Calculations on gaseous GeCl2(NMe2)2 (name: dichlorobis(dimethylamino)germane) with ωB97M-V without VV10//ωB97X-D3(BJ) yield a permanent dipole moment (PDM) of 2.39 D.